Calculated properties

When BC2As (Pmm2) (under +1% of biaxial strain in the (100) plane) is calculated with PBE, the density of states within about 0.4 eV of the Fermi level is 0.028 states/eV per atom. We ran LDA on a neutral Ge-on-Si antisite (Ge_Si) (next to 3 Ge, 2 Si and 5 W) in orthorhombic WGeSi (#42) (27-atom supercell) and found that its density of states within about 0.4 eV of the Fermi level is 0.220 states/eV per atom. When a substitutional Cu impurity at the Li site (Cu_Li) in hexagonal LiAg3 (#194) (doped with 25% copper) is calculated with r2SCAN (remark: doubtful), the density of states within about 0.4 eV of the Fermi level is 0.271 states/eV per atom. We ran PBE on a neutral Zr monovacancy (V_Zr) in a sheet of YZrCl2 (36-atom supercell) and found that its density of states within about 0.4 eV of the Fermi level is 0.749 states/eV per atom.